Simulation summary

Crystal, Case, Method, Remark, Result
β-Si3N4(0001) with mixed NH2 (6.0 per nm²) and NH (6.0 per nm²) termination, "reaction N-H* + SiMe2(NMe2)2 → N-SiMe(NMe2)2* + CH4 (first ligand exchange), slab model with a 1.50 nm² lateral cell", r2SCAN+rVV10, this method missed its lab check on barriers, "activation barrier (from the adsorbed state) 2.66 eV; transition-state energy (relative to the separated reactants) 2.06 eV; reverse barrier (from the adsorbed products) 3.39 eV; overall barrier (largest rise from any state to a later one, desorption included) 2.66 eV"
gaseous [GaBr3]2, name: gallium tribromide dimer, PBE0-D3(BJ)//ωB97X-D3(BJ), -, vertical ionization energy 9.97 eV